DFT results

α-cristobalite SiO2(101) with 4.9 single silanols per nm², band of the Si-O stretch of OH bonded to Si (one mode per cell) at the reacting site after the step O-SiMe3* + MgCp2 → O-Mg(C5H5)* + Si(C5H5)Me3 (earlier: SiMe3(NMe2) binds at O-H and loses NMe2 as HNMe2), 1.6 nm² cell
functional: r2SCAN+rVV10
remark: the product may have lower forms
d_avg of the bonds involved in the stretching mode: 1.629 angstrom
Cartesian harmonic force constant k coupling the two atoms along their bond: 26.2 eV/Å²

GaN, Sn–Mn complex (Sn_Ga–Mn_Ga), charge 0, spin 5/2, about C1 symmetry, nucleus: Ga with 4 N at 1.90 to 1.98 Å, 3.23 Å from the atom with the most spin, the lower in isotropic coupling's size of 2 such
functional: DD-PBE0 on HSE06 geometries
⁶⁹Ga quadrupole coupling constant: 15.8 MHz
site spin magnetisation (Voronoi-cell integration): 0.009 electrons

amorphous In-Ga-Zn-O (In:Ga:Zn = 2:1:2), In atom (bonded to 5 O at 2.08 to 2.22 Å), pristine structure from quench run 5
functional: LAK on r2SCAN geometries
remark: such values missed their lab check, which had only other elements; a learned potential made the glass
¹¹⁵In C_Q: 170 MHz

α-Al2O3 in R-3c, C incorporated on the Al sublattice, total magnetization (μB): 1 for q = -2, 2 for q = -3
functional: HISS
remark: one charge is never the lowest (negative U); the spin is unsure; such values missed their lab check
Franck–Condon relaxation energy in charge state -2 after a vertical transition from charge state -3: 1.66 eV
Huang–Rhys factor in charge state -2, starting from the geometry of charge state -3: 28
effective phonon energy ħΩ in charge state -2, along the -2/-3 configuration coordinate: 53 meV
Franck–Condon relaxation energy in charge state -3 after a vertical transition from charge state -2: 2.05 eV
Huang–Rhys factor in charge state -3, starting from the geometry of charge state -2: 26
effective phonon energy ħΩ in charge state -3, along the -2/-3 configuration coordinate: 75 meV